Task: estimate the r²SCAN result for an O atom (neighbours Zn at 2.00 Å (which has 4 O), In at 2.03 Å (6 O), In at 2.09 Å (5 O); 3.78 Å from the defect) at an O vacancy (charge 0; the missing O was bonded to 3 In; nearest metals In at 1.9 Å, In at 2.1 Å, In at 2.4 Å, Ga at 3.3 Å and Ga at 3.6 Å) in low-density a-InGaZnO4 (ρ = 4.75 g/cm³) (remark: not checked against measurements; a learned potential made the glass; with the core hole its sign may differ).
Answer: initial-state O 1s core-level binding energy shift relative to the O average in the defect-free film -0.81 eV and change in the atom's initial-state O 1s binding energy on introducing the defect -1.02 eV

Q: What does RPA@PBEsol//r²SCAN+rVV10 give for SiCl4 adsorbed on Si(100)-(2×1), with one OH and one H on each dimer, and every OH on the same side of the row (coverage 0.85 per nm², intact) (remark: not checked against measurements)?
A: The adsorption energy, defined as E(adsorbate/surface) − E(surface) − E(free adsorbate) is -0.28 eV.

Q: What does r²SCAN+rVV10 give for MeNH2 adsorbed on bare NiAl(110) (coverage 1.08 per nm², intact) (remark: this method missed its lab check)?
A: The adsorption energy, defined as E(adsorbate/surface) − E(surface) − E(free adsorbate) is -1.18 eV.

Q: What does transition-state theory on HSE06-D3(BJ)//r²SCAN+rVV10 give for MoO2Cl2 adsorbed on a full inhibitor layer of trichloro(propyl)silane (bound by Si(nPr)Cl3 + H* → SiC3H7Cl2* + HCl; 2.7 per nm²) on amorphous Al2O3 with 7.2 OH per 100 Å² of surface (at a gas pressure of 10 Pa, in a 1.11 nm² simulation cell) (remark: not checked against measurements; one patch of a glass that a learned potential made; the slab has a lower form; with estimated vibrations)?
A: The log10 θeq of the intact molecule at 400 °C, neglecting reactions is -6.7.

Task: estimate the transition-state theory on rev-vdW-DF2//r²SCAN+rVV10 result for the reaction O-H* + HfI4 → O-HfI3* + HI at a full inhibitor layer of acetylacetone (enol) (bound by Hacac + OH* → C5H7O2* + H2O; 3.3 per nm²) on amorphous HfO2 with 6.7 OH per 100 Å² of surface (at a gas pressure of 10 Pa, in a 1.19 nm² simulation cell) (remark: not checked against measurements; a surface atom is drawn up, over an unknown barrier; an unconfirmed saddle; one patch of a glass that a learned potential made; with estimated vibrations).
Answer: kB T² d ln k/dT for the reaction from the adsorbed state at 250 °C 1.05 eV, log10(k/s⁻¹) from the adsorbed state at 250 °C 2.3, log10 kr (reverse reaction, kr in s⁻¹) at 250 °C 6.6 and log10 of the reaction probability per surface collision at 250 °C -11.8

Task: estimate the PBEsol on HSE06 geometries result for the mean line of the regular Ge atoms inside the Si0.5Ge0.5 in a stack of relaxed Si0.5Ge0.5(001) capped with SiO2 (remark: one small model of the interface; the alloy is an ordered stand-in).
Answer: standard deviation of the initial-state Ge 2p core-level shift across atoms 0.03 eV

Q: What does scalar-relativistic r²SCAN give for an isolated pair of neutral Ne and Zr atoms (lowest electronic state found, head-on collision, by centre-of-mass energy) (remark: not checked against measurements; r2SCAN's free Zr atom has a configuration that isn't the lowest in CCSD(T))?
A: The r_min(E = 1 eV) is 2.020 angstrom, the r_min(E = 3 eV) is 1.756 angstrom, the r_min(E = 10 eV) is 1.467 angstrom, the r_min(E = 30 eV) is 1.199 angstrom and the r_min(E = 100 eV) is 0.905 angstrom.

Task: estimate the dielectric-dependent r²SCAN hybrid on r²SCAN geometries result for Pt on Ge's site at the perfect screw dislocation in Ge [No. 227] (Burgers vector 1/2⟨110⟩, line along ⟨110⟩, core structure: glide set, reconstructed with a double period, one defect per 16.1 Å of line) (remark: the same calculation in r2SCAN missed its lab check in Si; an electronic state is unsure).
Answer: defect–dislocation interaction energy at defect charge q = 0, with attraction counted as positive 1.29 eV

Task: estimate the r²SCAN+rVV10 result for S-site O in free-standing 1T-HfS2 single layer.
Answer: stable charge state at midgap Fermi level 0.00 e

Q: What does r²SCAN-D4/SMD//B3LYP-D4 with 12 explicit outer waters give for the aqueous deprotonation reaction [Cu(C4H5O6)(H2O)5]⁺ → [Cu(C4H4O6)(H2O)3] + H⁺ + 2 H2O (ligand, in any protonation state: L-tartrate) (remark: the same calculation in ωB97M-V/SMD missed its lab check; the method's mean absolute error on like measurements is 2.6 log units)?
A: The acid dissociation constant (pKa) at 25 °C is -6.2.

Task: estimate the GGA-PBEsol result for Ru(0001) with Pd in a quarter of its top layer (remark: the added element's arrangement is assumed).
Answer: electron work function 5.14 eV

Task: estimate the r²SCAN with semicore states result for an O atom (bonded to 3 In and 1 Zn at 2.01 to 2.22 Å) in amorphous In-Ga-Zn oxide (In:Ga:Zn = 5:1:3) (defect-free, quenched sample 3) (remark: such values missed their lab check; a learned potential made the glass).
Answer: NQCC C_Q for ¹⁷O 1.61 MHz

Q: What does rev-vdW-DF2 give for RhCl(CO)2 adsorbed on the Rh(111) surface precovered with 6.0 × 10^14 CH3/cm² (1.01 nm² of surface per periodic cell) (remark: the search may have missed a lower arrangement of the layer)?
A: The shortest rhodium-rhodium bond from adsorbate to surface is 2.63 angstrom, the minimum bond length from adsorbed-species carbon to surface rhodium is 1.97 angstrom, the minimum bond length from adsorbed-species chlorine to surface rhodium is 2.40 angstrom, the longest Rh-C bond length in the adsorbate is 1.99 angstrom, the longest C-O bond length in the adsorbate is 1.19 angstrom and the d(Rh–Cl) in the adsorbate is 2.37 angstrom.

Q: What does RPBE + dilute-defect thermodynamics with r²SCAN vibrations give for nickel on the aluminum site in Al3Ni5 [No. 65] (4-fold site of point symmetry m2m, a axis shorter than b axis) (remark: not checked against measurements)?
A: The lg cd at thermal equilibrium, 400 °C, stoichiometric material, cd per lattice site is -7.3, the log10 of the equilibrium defect site fraction (per lattice site) at 400 °C, 0.2 at.% Al excess is -8.4 and the log10 of the equilibrium defect site fraction (per lattice site) at 400 °C, 0.2 at.% Ni excess is -6.2.

Q: What does binary-encounter-Bethe (BEB) theory on Hartree-Fock orbitals with an ωB97M-V threshold give for gaseous BaCl2 (name: barium dichloride) (remark: not checked against measurements; too low, as an outer core shell is left out)?
A: The electron-impact total ionization cross section (TICS) at 100 eV is 10.8 Å², the electron-impact total ionization cross section (TICS) at 200 eV is 7.88 Å², the electron-impact total ionization cross section (TICS) at 500 eV is 4.34 Å² and the electron-impact total ionization cross section (TICS) at 1000 eV is 2.56 Å².

Q: What does r²SCAN+rVV10 give for AlN (wurtzite), Si content 6.25% of cation sites, compensating cation vacancies 2.08% of cation sites (zero pressure, single Al44Si3N48 SQS realization, uniform (no nucleation or domain walls) switching through the layered hexagonal structure) (remark: this method missed its lab check; real films switch at far lower fields)?
A: The ideal coercive field from the steepest point of the switching energy profile, forward is 31.2 MV/cm and the intrinsic coercive field for backward switching, from the steepest slope of the energy path is 31.3 MV/cm.